Calculated properties

compound, space group, system, theory, bulk modulus K [GPa]
TaW2N3, R32, on the lattice of TaV2N3, DFT (r2SCAN), 597